Simulation summary

[HSE06] PbSn(PO4)2 (space group P21/c): theoretical E_g = 5.70 eV
[GW (G₀W₀@r²SCAN)] ordered Mg0.5Zn0.5Se (space group Pmn2_1, no. 31): theoretical E_g = 3.56 eV
[HSE06] barium platinum oxide Ba4PtO (space group Cmcm, no. 63): theoretical E_g = 0.00 eV
[HSE06] Cu3 Nb1 O16 P4 (space group Pm, no. 6): theoretical E_g = 0.00 eV
[HSE06] cerium uranium sulfide Ce2US6 (space group Immm, no. 71): theoretical E_g = 1.30 eV
[HSE06] titanium tin sulfide Ti4SnS8 (space group R-3m, no. 166): theoretical E_g = 0.00 eV
[HSE06] lanthanum nickel chloride La4NiCl5 (space group Immm, no. 71): theoretical E_g = 0.00 eV
[HSE06] strontium lanthanum aluminum oxide SrLaAl3O7 (space group Cmm2, no. 35): theoretical E_g = 6.10 eV